Computed values

1. PdTiO4 (space group I41md), O vacancy, site 8b at 0 0.3 0.5: r2SCAN with HSE06 band edges (remark: further charges may be stable) unpaired electron count at charge +1 1, unpaired electron count at charge 0 0.00
2. layered perovskite NaYTiO4(100) (space group Pbcm), terminated by Na over O, from the bulk band edges: r2SCAN ionization potential 5.05 eV
3. SiC (space group F-43m), P migration by the interstitial mechanism, 3C, charge +3: HSE06 (remark: In r2SCAN a form with the displaced host atom further from the guest, or the host further rearranged, lies up to 0.5 eV below the lowest compact form) migration barrier in all three dimensions 1.83 eV
4. delafossite CuGaO2 (space group R-3m), O_{i} center: r2SCAN with HSE06 band edges zero-phonon line for electron capture in charge state +1 1.67 eV, Franck–Condon relaxation energy on electron trapping by the +1 charge state 0.21 eV, luminescence band maximum for radiative capture of an electron by the defect with charge +1 1.46 eV, emission FWHM at room temperature for electron capture in charge state +1 0.25 eV
5. Si (space group Fd-3m), Mo migration by the interstitial mechanism, diamond-cubic, charge 0: HSE06 (remark: At the highest saddle the closed shell isn't the lowest electronic state; If the spin changes on the way, to 2 unpaired electrons, the barrier in r2SCAN could be as low as 2.26 eV; If the spin changes on the way, to 2 unpaired electrons, the barrier in HSE06 could be as low as 2.20 eV; If the spin changes on the way, to 4 unpaired electrons, the barrier in r2SCAN in the smaller cell could be as low as 2.32 eV) migration barrier in all three dimensions 2.61 eV
6. Ba3YIr2O9 (space group P63/mmc), (0001) surface, ending in BaO3 over Ir and, on the other side, ending in Ir over BaO3: r2SCAN avg. surface energy γ_s 1.33 J/m2, half the trace of the mean surface stress tensor (tensile positive) -1.1 N/m
7. Ca2SnS4 (space group Pnma), (010) surface, ending in half a plane of Ca over S, from the bulk band edges: r2SCAN+rVV10 ionization potential 5.94 eV
8. SiSe2 (space group I4/mcm), Al_{Si} center: HSE06 (0/−1) CTL above the VBM 0.55 eV, (0/−1) CTL below the CBM 1.95 eV
9. Ba2SrO3 (space group Immm), O vacancy, site 4j at 0.5 0 0.15: r2SCAN with HSE06 band edges (remark: further charges may be stable) unpaired electron count at charge +2 0.00, unpaired electron count at charge +1 1
10. BaSi7N10 (space group Pc), K_{Ba} center, in the growth that favours it most: r2SCAN with HSE06 band edges (remark: further charges may be stable) E_form at the VBM (q = 0) 1.71 eV, E_form at the VBM (q = -1) 2.75 eV
11. CeRh2P2(112) (space group P4/nmm), terminated by Rh over P: r2SCAN surface energy γ 1.07 J/m2
12. ZnPtSbO6(10-12) (space group P-31c), terminated by 2 O over 2 O and PtSb: r2SCAN outward relaxation of surface O atoms relative to the slab center 0.02 Å
13. vacancy-ordered double perovskite Cs2TeCl6(331) (space group Fm-3m), terminated by 2 Cl (out of CsCl3) over CsCl (out of CsCl3) and Te: r2SCAN+rVV10 outward relaxation of surface Cl atoms relative to the slab center -0.01 Å
14. SrZnBi2 (space group I4/mmm), (001) surface, ending in 2 Bi over Sr: r2SCAN+rVV10 vacuum work function 4.98 eV
15. SrCo2Sn8(010) (space group Cccm), terminated by a half layer of Sn over 2 Sn and Sn: r2SCAN vacuum work function 4.19 eV
16. Ga1.75V0.25O3 (space group R-3c), disordered solid solution: r2SCAN+U cell volume per atom 9.7 Å³ per atom
17. CoGa2S4 (space group I-4): r2SCAN net magnetization 0.00 μB/atom
18. BiInS(40-1) (space group C2/m), terminated by Bi over InS: r2SCAN+rVV10 surface energy γ 0.37 J/m2
19. PbCrO(BO3) (space group Pnma), (101) surface, ending in O over B, Pb, 2 O, Pb and O, from the bulk band edges: HSE06 ionization potential 6.56 eV
20. SrGaAlTe4 (space group P4/nbm), (210) surface, ending in Te over Te, Te, SrGaAl and Te, from the bulk band edges: r2SCAN+rVV10 ionization potential 5.61 eV
21. HfAl0.5Mn1.5 (space group P63/mmc), disordered solid solution: r2SCAN cell volume per atom 16.3 Å³ per atom
22. Ba2Ru7O18(001) (space group P-1), terminated by O over Ba, from the bulk band edges: HSE06 ionization potential 5.46 eV
23. tetragonal Nb3Si, dilute As impurity: r2SCAN (remark: it replaces Si; with a chemical potential of -1.97 eV for the replaced atom) ΔH_sol (elemental solute reference) -2.20 eV
24. TaMn2B4(011) (space group Immm), terminated by a half layer of Ta over Mn: r2SCAN outward relaxation of surface Ta atoms relative to the slab center -0.11 Å